{"formula": "CeMgSn", "sg": "Pnma", "xc": "DFT (r2SCAN)", "avg. Bader charge (Ce) [e]": 1.19, "avg. Bader charge (Mg) [e]": 1.37, "avg. Bader charge (Sn) [e]": -2.56}
{"formula": "monoclinic MgAg3Ga", "sg": "P2_1/c", "xc": "DFT (r2SCAN)", "avg. Bader charge (Mg) [e]": 1.55, "avg. Bader charge (Ag) [e]": -0.50, "avg. Bader charge (Ga) [e]": -0.05}
{"formula": "Hf3Cu4Si4", "sg": "Immm", "xc": "DFT (r2SCAN)", "avg. Bader charge (Hf) [e]": 1.68, "avg. Bader charge (Cu) [e]": -0.70, "avg. Bader charge (Si) [e]": -0.56}
{"formula": "monoclinic C14H8Cu2N14", "sg": "P2_1/c", "xc": "r2SCAN+rVV10", "avg. Bader charge (Cu) [e]": 1.26, "avg. Bader charge (C) [e]": 1.20, "avg. Bader charge (N) [e]": -1.42, "avg. Bader charge (H) [e]": 0.08}
{"formula": "tetragonal Ta5Nb4Fe", "sg": "P4/mmm", "xc": "DFT (r2SCAN)", "avg. Bader charge (Ta) [e]": 0.07, "avg. Bader charge (Nb) [e]": 0.10, "avg. Bader charge (Fe) [e]": -0.74}
{"formula": "CsFeH3CP2O10", "sg": "P21/c", "xc": "r2SCAN+U+rVV10", "avg. Bader charge (Cs) [e]": 0.93, "avg. Bader charge (Fe) [e]": 2.04, "avg. Bader charge (H) [e]": 0.67, "avg. Bader charge (C) [e]": 1.75, "avg. Bader charge (P) [e]": 3.88, "avg. Bader charge (O) [e]": -1.45}
{"formula": "monoclinic AgCdO2", "sg": "C2/m", "xc": "DFT (r2SCAN)", "avg. Bader charge (Ag) [e]": 0.89, "avg. Bader charge (Cd) [e]": 1.28, "avg. Bader charge (O) [e]": -1.08}
{"formula": "triclinic C32H34N4O10", "sg": "P-1", "xc": "r2SCAN+rVV10", "avg. Bader charge (C) [e]": 0.41, "avg. Bader charge (H) [e]": 0.13, "avg. Bader charge (O) [e]": -1.22, "avg. Bader charge (N) [e]": -1.30}
{"formula": "cubic Ti6PdZn", "sg": "Pm-3", "xc": "DFT (r2SCAN)", "avg. Bader charge (Ti) [e]": 0.67, "avg. Bader charge (Pd) [e]": -2.33, "avg. Bader charge (Zn) [e]": -1.68}
{"formula": "monoclinic CrPaSe4", "sg": "C2/c", "xc": "DFT (r2SCAN)", "avg. Bader charge (Cr) [e]": 1.27, "avg. Bader charge (Pa) [e]": 2.16, "avg. Bader charge (Se) [e]": -0.86}
{"formula": "monoclinic KAuPSe2S", "sg": "C2/m", "xc": "r2SCAN+rVV10", "avg. Bader charge (K) [e]": 0.85, "avg. Bader charge (Au) [e]": -0.03, "avg. Bader charge (P) [e]": 0.83, "avg. Bader charge (Se) [e]": -0.35, "avg. Bader charge (S) [e]": -0.94}
{"formula": "tetragonal RuRh2Au", "sg": "P4/mmm", "xc": "DFT (r2SCAN)", "avg. Bader charge (Ru) [e]": 0.23, "avg. Bader charge (Rh) [e]": -0.02, "avg. Bader charge (Au) [e]": -0.18}
{"formula": "orthorhombic PtAgAu14", "sg": "Amm2", "xc": "DFT (r2SCAN)", "avg. Bader charge (Pt) [e]": -0.18, "avg. Bader charge (Ag) [e]": 0.31, "avg. Bader charge (Au) [e]": -0.01}
{"formula": "PtAu5", "sg": "C2/m", "xc": "DFT (r2SCAN)", "avg. Bader charge (Pt) [e]": -0.10, "avg. Bader charge (Au) [e]": 0.02}
{"formula": "NiRhZn4", "sg": "C2/m", "xc": "DFT (r2SCAN)", "avg. Bader charge (Ni) [e]": -0.27, "avg. Bader charge (Rh) [e]": -0.71, "avg. Bader charge (Zn) [e]": 0.24}
{"formula": "Ni3Fe4(PO4)6", "sg": "P-1", "xc": "r2SCAN+U", "avg. Bader charge (Ni) [e]": 1.44, "avg. Bader charge (Fe) [e]": 2.03, "avg. Bader charge (P) [e]": 3.89, "avg. Bader charge (O) [e]": -1.49}
{"formula": "LaAg3P2S8", "sg": "C2/c", "xc": "DFT (r2SCAN)", "avg. Bader charge (Ag) [e]": 0.47, "avg. Bader charge (La) [e]": 1.95, "avg. Bader charge (P) [e]": 1.54, "avg. Bader charge (S) [e]": -0.81}
{"formula": "Sr8CrRh3O16", "sg": "I-42m", "xc": "DFT (r2SCAN)", "avg. Bader charge (Sr) [e]": 1.59, "avg. Bader charge (Cr) [e]": 2.02, "avg. Bader charge (Rh) [e]": 1.60, "avg. Bader charge (O) [e]": -1.22}
{"formula": "orthorhombic ZnV3O8", "sg": "Iba2", "xc": "r2SCAN+U", "avg. Bader charge (Zn) [e]": 1.46, "avg. Bader charge (V) [e]": 2.28, "avg. Bader charge (O) [e]": -1.04}
{"formula": "YAg2IO6", "sg": "R-3", "xc": "DFT (r2SCAN)", "avg. Bader charge (Ag) [e]": 0.68, "avg. Bader charge (Y) [e]": 2.31, "avg. Bader charge (I) [e]": 3.69, "avg. Bader charge (O) [e]": -1.23}
{"formula": "Na2PtF6", "sg": "P321", "xc": "DFT (r2SCAN)", "avg. Bader charge (Na) [e]": 0.91, "avg. Bader charge (Pt) [e]": 2.03, "avg. Bader charge (F) [e]": -0.64}
{"formula": "tetragonal Y2Rh5Sb2", "sg": "P4/mmm", "xc": "DFT (r2SCAN)", "avg. Bader charge (Y) [e]": 1.77, "avg. Bader charge (Rh) [e]": -0.69, "avg. Bader charge (Sb) [e]": -0.04}
{"formula": "orthorhombic Zr2VCo2", "sg": "Immm", "xc": "DFT (r2SCAN)", "avg. Bader charge (Zr) [e]": 1.37, "avg. Bader charge (V) [e]": 0.38, "avg. Bader charge (Co) [e]": -1.56}
{"formula": "orthorhombic Ag5Au", "sg": "Cmmm", "xc": "DFT (r2SCAN)", "avg. Bader charge (Ag) [e]": 0.07, "avg. Bader charge (Au) [e]": -0.37}